1. Ca2PoTe (P4/mmm): RPA@r2SCAN formation energy referenced to the Fm-3m phases of CaPo and CaTe 3.293 meV/atom